formula & space group & case & theory & remark & result \\
\hline
ClK2N2 & C2/m, monoclinic & - & HSE12s & - & computed band gap 0.00 eV \\
Ge4SSe4Sn & R3m, rhombohedral & ε = -3% along [0001], all other strain components zero & DFT-r2SCAN & - & E_strained − E_unstrained 1.802 meV/atom; uniaxial tensile stress (negative in compression) -0.883 GPa \\
H6O2ICl & R3m & -3% biaxial strain in the (0001) plane, other dimensions held & PET-MAD-S 1.6+D3(BJ) (machine-learned potential) & - & E_strained − E_unstrained 4.000 meV/atom; ⟨σ_∥⟩ (tension positive) -1.668 GPa \\
KScSe2 & P-3m1, trigonal & - & DFT-PBEsol & - & mean atomic volume 25.6 Å^3/atom \\
Al2CFeMnY & Pmmm, orthorhombic & - & DFT-HSE06 & doubtful & maximum phonon frequency at Γ (simulation cell) 584.4 cm⁻¹ \\
AsCa2Li2P & P-6m2, hexagonal & - & DFT (LDA) & without LO-TO splitting & highest optical phonon frequency at Γ 471 cm⁻¹ \\
AuGaNiSr & R3m, rhombohedral & - & MACE-MPA-0 (machine-learned potential) & - & single-crystal elastic constant C44 15.98 GPa; Poisson's ratio (Voigt–Reuss–Hill average) 0.310; polycrystalline longitudinal sound velocity 3.253 km s⁻¹; transverse elastic wave velocity in the polycrystal 1.707 km s⁻¹; Debye temperature Θ_D from the average sound velocity 201.7 K \\
Ba2Lu2O5 & P4/mmm, tetragonal & biaxially strained by -3% in the (001) plane & DSH+SOC & - & computed band gap 4.70 eV \\
NbO6Pb2Sn & R3m, rhombohedral & - & DFT-PBEsol & - & density of electronic states g(E) within roughly 0.2 eV on either side of the Fermi level 0.266 states/eV per atom \\
V4CN3 & Cmm2 & - & PET-OMat-S (machine-learned potential) & - & mean atomic volume 8.7 Å^3/atom \\
SnAuAgIn & I-4m2 & - & DFT-HSE06 & without LO-TO splitting & highest optical phonon frequency at Γ 136 cm⁻¹ \\
LaNaOSe & P4/nmm, tetragonal & - & DFT-HSE06 & - & computed band gap 3.71 eV \\